## triclinic Y2(O2)3 (P-1, No. 2)
r2SCAN meta-GGA results
bulk elastic modulus: 139 GPa

## hexagonal silver fluoride Ag3F2(10-10) slab (P63/mmc, No. 194)
RPBE results
remark: relaxed again to an a axis 7% longer than its try's
ΔE_H (RPBE): 0.02 eV

## tetragonal intermetallic Pt5Hg2Al (P4/mmm, No. 123)
r2SCAN meta-GGA results
bulk elastic modulus: 187 GPa

## orthorhombic Ga3O4F (Pnnm, No. 58)
r2SCAN meta-GGA results
calculated direct gap Eg^dir: 2.92 eV

## orthorhombic Gd3SiO5N(1 3 1) slab (Cmc21, No. 36)
r2SCAN meta-GGA results
remark: may be polar
surface energy γ: 1.45 J/m^2

## tetragonal radium phosphide Ra2P(0 0 1) slab (I-42d, No. 122)
r2SCAN+D4 results
surface energy γ: 0.45 J/m^2

## Cd6TiO8 (Fm-3m)
HSE06 hybrid DFT results
V/N: 13.4 Å3/atom

## cubic intermetallic Sm5Ag8In3 (Pm-3m, No. 221)
r2SCAN meta-GGA results
bulk elastic modulus: 73 GPa

## rhombohedral CsInB2N2 (R-3m, No. 166)
r2SCAN+rVV10 results
density: 3.47 g cm⁻³
signed distance to the hull of all other phases (positive above): 36 meV atom⁻¹
cohesive energy: 5.26 eV atom⁻¹
density of states at the Fermi energy: 0.23 per eV per atom

## monoclinic bismuth molybdenum oxide Bi14Mo5O36 (C2, No. 5)
HSE06 hybrid DFT results
magnetic moment: 0.00 Bohr magnetons per atom

## orthorhombic Cs15AgPd8I16Cl32 (Imm2, No. 44)
HSEsol results
V/N: 32.7 Å3/atom

## monoclinic cesium zirconium tin telluride Cs2ZrSnTe4 (P2/c, No. 13)
DD-r2SCANH with spin-orbit coupling results
calculated energy band gap: 1.29 eV

## trigonal TlBi6NiGe4Te18 (P-3m1, No. 164), treated as non-magnetic
r2SCAN+rVV10 results
density: 6.42 g cm⁻³
cohesive energy: 2.94 eV atom⁻¹
density of states at the Fermi energy: 0.297 per eV per atom

## monoclinic magnesium aluminum fluoride MgAlF5 (C2/c, No. 15)
evGW0 results
calculated energy band gap: 13.07 eV

## trigonal lithium nickel oxide Li2Ni5O6 (P-3m1, No. 164)
r2SCAN+U+rVV10 results
V/N: 8.8 Å3/atom

## monoclinic GeSi2O6 (C2/c, No. 15)
r2SCAN meta-GGA results
depth of the electron polaron state below the conduction band minimum: 3.16 eV
electron self-trapping energy: 0.81 eV